Computed values

MACE-MPA-0 (machine-learned potential) run on GeSiN2O (Cc), (001)-plane biaxial strain: +1.5% finished: energy relative to the unstrained cell = 4.392 meV/atom, mean in-plane stress, positive in tension = 3.533 GPa